Cu$_{2}$PtNiCo$_{4}$ (P2/m), m/n superlattice, m = 2, n = 2 / PBEsol / avg. distance from Ni to its 12 NNs: 2.494 Å / avg. distance from Pt to its 12 NNs: 2.555 Å
Ag$_{2}$PtNiMo$_{4}$ (Pmm2), m/n superlattice, m = 2, n = 2 / PBE / avg. distance from Ni to its 12 NNs: 2.767 Å